Relaxed structures from a DFT study of the gas-phase addition RuO4 + SiH4 → RuH(O)3(SiH3O)

They can include metastable forms and fragments. Learned potentials proposed many of the starting structures.

A free molecule (4 H, 4 O, 1 Ru and 1 Si atoms, singlet), relaxed in ωB97X-D3(BJ):
10
pbc="F F F"
Ru -1.405 0.187 -0.275
H -2.516 -0.871 0.135
O -0.844 -0.299 1.313
O -2.18 1.619 -0.282
O -1.597 -0.732 -1.759
O 0.438 0.266 -0.8
Si 1.729 0.007 0.212
H 2.916 0.455 -0.555
H 1.854 -1.433 0.55
H 1.604 0.801 1.462

A free molecule (4 H, 4 O, 1 Ru and 1 Si atoms, triplet), relaxed in ωB97X-D3(BJ):
10
pbc="F F F"
Ru -1.403 0.222 -0.27
H -2.532 -0.836 0.139
O -0.867 -0.323 1.324
O -2.155 1.661 -0.337
O -1.556 -0.863 -1.671
O 0.438 0.338 -0.798
Si 1.724 0.013 0.199
H 2.921 0.498 -0.532
H 1.838 -1.444 0.454
H 1.592 0.735 1.492
